Simulation summary

PBE0+D3(BJ)-ATM predicts that Ga4P3Sb (Cm) has a calculated smallest direct gap of 1.769 eV.
HSEsol gives Sn5Zn2O7 (C2/m) a calculated smallest direct gap of 0.941 eV.
HSE06@PBE gives La3AgGeS7 (P63, no. 173) (ε_biax = -1% in the (0001) plane) a calculated smallest direct gap of 3.465 eV. When unstrained La3AgGeS7 (hexagonal, P63) is measured, the band gap is 2.5 eV.
PBEsol predicts that Cs2HfI6 (Fm-3m) (+1% biaxial strain in the (110) plane) has a calculated smallest direct gap of 2.047 eV.